Calculated properties

| Formula | Space group | System | Functional | Calculated band gap [eV] |
|---|---|---|---|---|
| Mo2O3S3 | C2/m | - | DFT-LDA | 0.00 |
| Co3PdMn2 | P3m1 | shear strain of +2.25% between the [0001] and [11-20] directions | r²SCAN | 0.00 |
| LiPt7 | Fm-3m | - | DFT-LDA | 0.00 |
| CdSSe4 | Pmn2_1 | [100] axis strained uniaxially by -0.8% | HSE06@PBE | 1.31 |